Computed values

Q: What does r²SCAN+rVV10 give for Zr(NEtMe)4 adsorbed on dried amorphous SiO2, with strained, exposed Si and 1.4 free OH per nm² (intact molecule, surface coverage 0.69 nm^-2) (remark: one small patch, and a learned potential made the glass; the surface is metastable, as it has a lower form; at best metastable, as a reacted form is lower in r2SCAN+rVV10)?
A: The deformation energy of the surface is 1.92 eV, the deformation energy of the adsorbate is 1.39 eV, the interaction energy of the deformed adsorbate and surface is -6.12 eV and the nonlocal dispersion term of the adsorption energy is -0.79 eV.